Computed values

Compound & Space group & Case & Method & Lowest optical-branch frequency at the BZ center (negative for an imaginary mode) [1/cm] \\
\hline
Ni5 Ti1 & Cmmm & - & HSE06 hybrid DFT & 175.2 \\
fluorite-type platinum dialuminide & Fm-3m & +2.4% uniaxial strain along [111] & rev-vdW-DF2 & 220.7 \\
Ag3 F1 O4 Te1 & P-43m & - & DFT (PBEsol) & 33.44 \\
Al3 As2 In1 N2 & P3m1 & +3.6% shear strain between [1-100] and [11-20] & MACE-MPA-0 (machine-learned potential) & 58.58 \\
In1 Rb1 Se1 & Cmcm & +1% uniaxial strain along [010] & DFT (PBEsol) & 42.38 \\
F2 O6 P2 Se1 & P-3 & - & r²SCAN+D3(BJ) & -68.02 \\
Al3 As4 In1 & I4/mmm & - & DFT (PBEsol) & 24.58 \\
Al1 In1 K2 Te4 & I-42m & - & DFT-LDA & 53.81 \\